PBEsol + Landauer transport gives interstitially dissolved sulfur at the asymmetric 70° boundary between (10 -6 -4 1) and (8 -6 -2 -9) facing planes in hcp ruthenium (ML-potential energy ranking 25 of 76 (1 = lowest energy), solute loading 0.99 atoms per nm²) (remark: the same calculation in r2SCAN missed its lab check on pure metals' clean boundaries) a ΔRA relative to the clean boundary of 0.096 fΩ m², a specific resistance (resistance × area) of 0.859 fΩ m², a mean electron reflection probability for incidence from the (10 -6 -4 1) grain of 54.7 %, a mean electron reflection probability for incidence from the (8 -6 -2 -9) grain of 60.2 % and a Landauer conductance per unit area of 0.6687 ×10¹⁵ S/m². LAK + Landauer transport gives the bcc-Mo Σ19 (116)[1-10] symmetric tilt grain boundary containing Ti (replacing Mo, 1.63 solute atoms per nm²) (remark: the same calculation in r2SCAN missed its lab check on pure metals' clean boundaries; may not be converged) a ΔRA relative to the clean boundary of -0.024 fΩ m², a specific resistance (resistance × area) of 0.873 fΩ m², a mean probability of electron backscattering at the interface of 51.0 % and a Landauer conductance per unit area of 0.5838 ×10¹⁵ S/m². LAK + Landauer transport gives S impurity at the fcc Rh Σ9 (221)[1-10] symmetric tilt GB (interstitially segregated, 4.62 solute atoms per square nanometre) (remark: the same calculation in r2SCAN missed its lab check on pure metals' clean boundaries; may not be converged) a ΔRA relative to the clean boundary of 0.109 fΩ m², a specific resistance (resistance × area) of 0.506 fΩ m², a mean probability of electron backscattering at the interface of 53.5 % and a Landauer conductance per unit area of 1.058 ×10¹⁵ S/m². PBEsol + Landauer transport predicts that Mo at the Σ5 (310)[001] symmetric tilt grain boundary in fcc Cu (substituting for Cu, 4.95 solute atoms per nm²) (remark: the same calculation in r2SCAN missed its lab check on pure metals' clean boundaries; what a magnetic solute adds depends strongly on the functional; the functionals differ on the solute's moment; may not be converged; its magnetic state is unsure) has a ΔRA relative to the clean boundary of 0.743 fΩ m², a specific resistance (resistance × area) of 0.894 fΩ m², a mean probability of electron backscattering at the interface of 50.6 % and a Landauer conductance per unit area of 0.5663 ×10¹⁵ S/m². PBEsol + Landauer transport predicts that Si solute at the Ir Σ5(210)[001] STGB (fcc) (replacing Ir, 3.03 solute atoms per nm²) (remark: the same calculation in r2SCAN missed its lab check on pure metals' clean boundaries; may not be converged) has a ΔRA relative to the clean boundary of 0.275 fΩ m², a specific resistance (resistance × area) of 0.723 fΩ m², a mean probability of electron backscattering at the interface of 59.8 % and a Landauer conductance per unit area of 0.8283 ×10¹⁵ S/m². LAK + Landauer transport gives P on the Al site at the Σ3 (112)[1-10] symmetric tilt grain boundary of CsCl-type RuAl (GB solute coverage = 4.59 atoms nm⁻²) (remark: the same calculation in r2SCAN missed its lab check on pure metals' clean boundaries; the solute hardly binds there; the solute's site lies off the boundary plane; may not be converged) a ΔRA relative to the clean boundary of 0.18 fΩ m², a specific resistance (resistance × area) of 0.877 fΩ m², a mean probability of electron backscattering at the interface of 54.5 % and a Landauer conductance per unit area of 0.6211 ×10¹⁵ S/m².